Y4CuTe8 (Pc, monoclinic), (10-1) surface / r2SCAN+rVV10 / specific surface energy 0.6 J/m2
BiMg2O2(PO4) (Pnma) / r2SCAN, of the electrons alone, at long wavelengths / n_max − n_min 0.132 / optical index n 1.820